Formula; Case; Theory; Remark; Result
amorphous gallium zinc oxide with an atomic Ga:Zn ratio of 5:1; "Ga atom (bonded to 5 O; 2.57 Å from the defect) at interstitial H (charge +1; as a hydroxyl; nearest metals Ga at 2.4 Å, Ga at 2.4 Å, Ga at 2.6 Å, Zn at 2.7 Å and Zn at 3.1 Å)"; HSE06 on r²SCAN geometries; "such values missed their lab check; a learned potential made the glass"; quadrupole interaction constant C_Q of the ⁷¹Ga nucleus 25.2 MHz
amorphous gallium zinc oxide with an atomic Ga:Zn ratio of 2:1; "Ga atom (bonded to 4 O; 3.07 Å from the defect) (the lower in coupling of 2 such) at an O vacancy (charge +2; the missing O was bonded to 2 Ga and 1 Zn; nearest metals Ga at 1.8 Å, Zn at 2.3 Å, Ga at 2.4 Å, Ga at 3.1 Å and Ga at 3.1 Å)"; r²SCAN; "such values missed their lab check; a learned potential made the glass"; "quadrupole interaction constant C_Q of the ⁷¹Ga nucleus -11.7 MHz; quadrupolar asymmetry 0.51"
amorphous phase of In-Ga-Zn-O with 1:4:1 cation stoichiometry; "Ga atom (bonded to 4 O; 3.56 Å from the defect) at an O vacancy holding one H (charge -1; as H on metal; the missing O was bonded to 3 Ga; nearest metals Ga at 1.7 Å, Ga at 1.7 Å, Ga at 1.7 Å, Ga at 3.5 Å and Ga at 3.7 Å)"; LAK on r²SCAN geometries; "such values missed their lab check; a learned potential made the glass; metals trap two of the electrons, and in HSE06 such forms are almost never as stable as charge +1"; quadrupole interaction constant C_Q of the ⁷¹Ga nucleus -16.4 MHz
amorphous Ga2O3; Ga atom (bonded to 4 O at 1.80 to 1.89 Å) (the higher in coupling of 2 such), defect-free, quenched sample 7; r²SCAN; "such values missed their lab check; a learned potential made the glass; the sign means little, as η is near 1"; "quadrupole interaction constant C_Q of the ⁷¹Ga nucleus 19.2 MHz; quadrupolar asymmetry 0.95"